Computed values

| Crystal | Space group | Case | Theory | Remark | Result | lab value |
|---|---|---|---|---|---|---|
| rhombohedral PdMgSrBa | R3m, no. 160 | - | DFT (PBEsol) | - | elastic constant C33 22.51 GPa; elastic constant C44 6.19 GPa; νH 0.368; longitudinal sound velocity vl (polycrystalline) 2.582 km/s; isotropic aggregate VS 1.179 km/s; θD from the mean sound velocity 119.1 K | - |
| orthorhombic Zr3Hf | Pmm2, no. 25 | neutral C interstitial, 32-atom supercell, Zr-rich conditions | DFT (r2SCAN) | - | E_f -2.04 eV | - |
| orthorhombic Ta2CuO6(100) slab | Imm2, no. 44 | d_slab = 8.5 Å | r²SCAN+D3(BJ)-ATM | - | largest local spin magnetic moment μ_spin 0.635 μ_B | - |
| cubic V4NbZr | F-43m, no. 216 | Mn substitutional on vanadium, on 1 of 16 sublattice sites | DFT (r2SCAN) | - | cell parameter a 7.216 Å; avg. dopant–NN distance (6 neighbors) 2.431 Å; ΔV/V (per-atom volumes) -0.734 % | - |
| orthorhombic PtHfSi2 | Pmn2_1, no. 31 | neutral Pt vacancy defect, cell size N_atoms = 32 | DFT (r2SCAN) | - | density of states within about 0.4 eV of the Fermi energy 0.332 states/eV per atom | - |
| tetragonal Zn2ZrY | P4/mmm, no. 123 | - | MACE-MPA-0 (machine-learned potential) | - | cell volume per atom 20.4 Å³/atom | - |
| ZnTa2O6 | Imm2 | (100) surface, 11.3 Å film | HISS | - | theoretical Eg^dir 5.976 eV | bulk ZnTa2O6 (Pbcn): band gap 4.36 eV |
| cubic AlNiMoTa(110) slab | F-43m, no. 216 | d_slab = 6.5 Å | DFT (LDA) | - | density of states within about 0.2 eV of the Fermi energy 1.082 states/eV per atom | - |
| Pu2Rh2In | P4/mbm | (100) surface, 11.1 Å film | PET-OMat-S (machine-learned potential) | - | γ_surf 1.18 J m-2 | - |
| Li2TaO3 | Fddd | Cd substituting for Li (site 1 of 2), 12.5% Cd | SCAN | - | theoretical largest spacing between adjacent energy levels near the Fermi level 2.506 eV | - |
| orthorhombic FeLiN | Pmn2_1, no. 31 | - | DFT (PBEsol) | - | cell parameter a 2.847 Å; b-axis length 4.611 Å; unit-cell parameter c 4.259 Å; density 4.563 g/cm3; avg. NN distance rNN 1.864 Å; shortest interatomic contact 1.797 Å | - |
| chalcopyrite CuAlS2 | I-42d | Au substituting for Al, 1 in 8 | DFT (r2SCAN) | doubtful: the moment doesn't fit the electron count, so bands are partly filled on this k-mesh | M_tot per cell 0.593 μ_B; largest local spin magnetic moment μ_spin 0.050 μ_B | - |
| tetragonal Ni6FeGe | P4/mmm, no. 123 | - | DFT (PBEsol) | - | density of states within about 0.4 eV of the Fermi energy 0.808 states/eV per atom; spin polarisation in the vicinity of the Fermi level -32.16 %; largest local spin magnetic moment μ_spin 2.908 μ_B | - |
| monoclinic GaAgP2Se6 | C2, no. 5 | - | MACE-MPA-0+D3(BJ) (machine-learned potential) | - | incompressibility 37 GPa | - |
| tetragonal Cd3Mg2S5(100) slab | I-4m2, no. 119 | d_slab = 6.1 Å | HSE12s | - | theoretical Eg^dir 3.102 eV | - |
| tetragonal Au8Cr | I4/mmm, no. 139 | Pt substitutional on Au (next to 10 Au and 2 Cr), on 1 of 24 sublattice sites | MS-PBEl | doubtful: it includes the strain energy of another functional's geometry | substitution energy E_sub -0.01 eV | - |